Compound  Functional  Remark  Result
rhombohedral RbYS2(11-20) deposited on cubic strontium titanate (100)  r²SCAN+rVV10  -  work of separation 0.953 J/m²; shortest distance across 2.25 Å; interface dipole -0.403 eV
Fm-3m SrS(100) on Pm-3m BaSnO3(110), fit 4  r²SCAN+rVV10  -  work of separation 0.787 J/m²; shortest distance across 2.37 Å; interface dipole -0.327 eV
orthorhombic YCuS2(100) deposited on cubic lead sulfide (100)  r²SCAN+rVV10  -  work of separation 0.386 J/m²; shortest distance across 2.78 Å; interface dipole 0.746 eV
C2/m Ni3Sn4(001) on Fm-3m ErAs(100)  r²SCAN+rVV10  -  work of separation 1.23 J/m²; shortest distance across 2.42 Å; contact potential 0.335 eV
F-43m ZnSe(100) on C2/c CaAl4O7(100)  r²SCAN+rVV10  -  work of separation 0.709 J/m²; shortest distance across 1.97 Å; interface dipole 1.38 eV
hexagonal samarium(0001) deposited on tetragonal dinickel boride (110)  r²SCAN+rVV10  -  work of separation 4.05 J/m²; shortest distance across 2.56 Å; contact potential -1.35 eV
cubic strontium zirconate (110) deposited on rhombohedral barium hexafluorostannate (01-12)  r²SCAN+rVV10  -  work of separation 1.33 J/m²; shortest distance across 1.94 Å; interface dipole 0.269 eV
tetragonal silver aluminum sulfide (110) deposited on orthorhombic tantalum(V) nitride (001)  r²SCAN+rVV10  -  work of separation 1.69 J/m²; shortest distance across 1.87 Å; interface dipole 1.89 eV
Fm-3m PbSe(111) on P31c Si3N4(10-10)  r²SCAN+rVV10  -  work of separation 1.60 J/m²; shortest distance across 2.22 Å; interface dipole -1.21 eV
bcc lithium(100) deposited on cubic Nb3Pt(100)  r²SCAN+rVV10  -  work of separation 2.26 J/m²; shortest distance across 2.55 Å; contact potential -1.37 eV
I41/amd TiO2(112) on Pa-3 PtP2(110)  r²SCAN+rVV10  -  work of separation 0.746 J/m²; shortest distance across 1.64 Å; interface dipole 0.222 eV
hexagonal magnesium(0001) deposited on hexagonal lithium peroxide (11-20), coincidence cell 3  r²SCAN+rVV10  this method failed a lab check: work of separation  work of separation 7.40 J/m²
monoclinic indium germanate (010) deposited on rhombohedral antimony telluride (0001)  r²SCAN+rVV10  -  work of separation 0.480 J/m²; shortest distance across 2.91 Å; interface dipole 0.861 eV
cubic iron(110) deposited on cubic iron rhodium (110)  r²SCAN+rVV10  -  work of separation 5.40 J/m²; shortest distance across 2.48 Å; contact potential -0.251 eV
I-42d MgGeAs2(110) on Fm-3m Li2S(111)  r²SCAN+rVV10  -  work of separation 0.344 J/m²; shortest distance across 2.55 Å; interface dipole 0.906 eV
fluorite-type praseodymium dihydride (111) deposited on trigonal Co2AlSi2(0001)  r²SCAN+rVV10  -  work of separation 2.63 J/m²; shortest distance across 1.78 Å; contact potential -2.19 eV